We ran DFT (r2SCAN) on a (011) slab of Mn2CoGe [Imm2] and found that its surface energy is 1.71 J/m2.
We ran DFT (r2SCAN) on Cr3Se8 [R-3] and found that its energy of formation is -0.54 eV/atom.
When ErCoC [P42/mmc] is calculated with DFT (r2SCAN), the transmittance of daylight through a film 10 nm thick is 29 %, the plasmonic quality −ε1/ε2 at 633 nm is 0.00, the reflectance at 633 nm is 48 %, the contrast of the reflectance between polarisations at 633 nm is 12 points, the mean ε2 of the transitions between bands from 800 to 2500 nm is 29.6 and the mean absorption of a small sphere in water from 700 to 1350 nm is 5.3 μm² per μm³.
We ran rev-vdW-DF2 on BiInS [C2/m] and found that its energy of formation is -0.33 eV/atom.